Computed values

formula; case; functional; remark; Al 2p3/2 core-level binding energy (CLBE, from the surface's pre-adsorption vacuum level, aligned to one measured peak) [eV]
bare α-Al2O3 (0001) substrate; "surface Al atom (bonded to 3 O, and to C of the adsorbate; 0.7 Å above the adsorbate-free surface's top heavy atom) beside reacted SiMe3(OH) (split into C2H7OSi (on Al and O) and CH3 (on Al)), coverage = 0.73/nm2"; r2SCAN ΔSCF on r2SCAN+rVV10 geometries; "its lab check passed, but had no case like this; its calibration, in a metal, may not carry over; other products may be lower"; 78.00